First-principles data

| Formula | Space group | Case | Theory | Volume [Å3/atom] |
|---|---|---|---|---|
| HfSn3Se8 (hafnium tin selenide) | #221 | at 4 gigapascals | PBEsol | 23.5 |
| YbPbTe2 (ytterbium lead telluride) | #166 | - | PBEsol | 32.1 |
| Sr3ZrHf2O9 | P4/mmm | -0.75% biaxial strain in the (110) plane | MACE-MPA-0 (machine-learned potential) | 14.3 |
| CdZnO2 (cadmium zinc oxide) | #166 | - | MACE-MPA-0 (machine-learned potential) | 11.8 |